monoclinic SiGe2N4 (P21/m), +2.25% [001]/[010] shear strain
functional: DFT-PBEsol
mean electron effective mass: 0.33 electron masses

NaSbF6 (Fm-3m)
functional: DFT (LDA)
mean electron effective mass: 0.79 electron masses

orthorhombic lead cadmium arsenide (Pb2CdAs2) (Cmc21), +3% [100]/[001] shear strain
functional: DFT-PBE
remark: doubtful
mean electron effective mass: 0.34 electron masses

cubic magnesium cadmium oxide (Mg3CdO4) (Pm-3m), -2% biaxial strain parallel to (001)
functional: BLYP
mean electron effective mass: 0.25 electron masses

cubic perovskite TiBaO3, pressurized to 2 GPa
functional: DFT (LDA)
mean electron effective mass: 0.54 electron masses
experiment: TiBaO3 (phase not stated) at ambient pressure: electron mass = 10 m_e (smallest effective mass, slightly oxygen-deficient)

TiOF2 (P4/mmm)
functional: DFT (LDA)
remark: doubtful
mean electron effective mass: 1.28 electron masses

LiIn5Se8 (F-43m)
functional: DFT (r2SCAN)
remark: doubtful: the gap is so narrow that the bands may be inverted
mean electron effective mass: 0.07 electron masses

trigonal HgZnSSe (P3m1), pressurized to 0.5 GPa
functional: DFT-PBE
remark: doubtful: the gap is so narrow that the bands may be inverted
mean electron effective mass: 0.03 electron masses

wurtzite SiC, +1.5% biaxial strain parallel to (0001)
functional: DFT (r2SCAN)
mean electron effective mass: 0.35 electron masses
experiment: unstrained SiC (α, P63mc): electron mass = 0.6 m_e (averaged effective mass)

tungsten molybdenum selenide (WMoSe4), freestanding sheet, biaxially strained in plane by -1.6%
functional: GFN1-xTB (tight binding)
mean electron effective mass: 0.74 electron masses

Pb2ZrTiO6 (Pmm2), -1% biaxial strain in the (001) plane
functional: LDA+U
mean electron effective mass: 0.32 electron masses

GeSiN2O (Cc), -1% uniaxial strain along [010]
functional: BLYP
mean electron effective mass: 0.51 electron masses